| formula | case | functional | remark | result |
|---|---|---|---|---|
| unsupported ultrathin film of rutile-phase TiO2 (P42/mnm) consisting of 6 cation planes parallel to (101) | 2 by 1 cell, each surface having taken up 5 H2O for every 50 Å² | r²SCAN+rVV10 | not checked against measurements; some molecules are loosely bound and turn easily; sensitive to the arrangement of H | mean bond length in cation layer 1 (counted from the face with the higher vacuum level) 1.932 Å; mean bond length in cation layer 2 (counted from the face with the higher vacuum level) 1.951 Å; mean bond length in cation layer 3 (counted from the face with the higher vacuum level) 1.952 Å; mean bond length in cation layer 4 (counted from the face with the higher vacuum level) 1.953 Å; mean bond length in cation layer 5 (counted from the face with the higher vacuum level) 1.950 Å; mean bond length in cation layer 6 (counted from the face with the higher vacuum level) 1.934 Å |
| Si0.5Ge0.5(100)-2×1 capped with one H per dimer atom | etch step (*Ge)2(*SiH)GeH + H2O2(g) → (*Ge)(*SiH)GeH(OH) + *Ge(OH) (H2O2 breaking the Ge-Ge back bond), surface area of 1.22 nm² per cell | HSE06-D3(BJ)//r²SCAN+rVV10 | not checked against measurements; one random arrangement of the alloy; other bonds change too | reaction energy (from the separated reactants to the product) -2.58 eV |
| low-density amorphous InGaZnO4 (5.24 g/cm³) | Ga atom (bonded to 4 O; 3.26 Å from the defect) at interstitial H (charge -1; as a hydroxyl; nearest metals Ga at 2.6 Å, In at 2.7 Å, In at 2.7 Å, In at 2.9 Å and Zn at 3.0 Å) | r²SCAN | not checked against measurements; a learned potential made the glass; metals trap two of the electrons, and in HSE06 such forms are almost never as stable as charge +1; includes a lasting rearrangement of the glass; without the cell's charged background, about 0.2 eV higher per unit of positive charge; with the core hole its sign may differ | initial-state Ga 1s binding-energy shift (relative to its element's mean in the defect-free film) 0.07 eV; initial-state Ga 1s binding-energy shift (relative to the same atom without the defect) 0.01 eV |
| interstitial K atom in a-SiC:H with 42% H | net charge +1, mean of the cells | DD-PBE0 on r²SCAN geometries | not checked against measurements; the glass is a bond-switching model | barrier to migrate 10 Å from its lowest site 1.64 eV |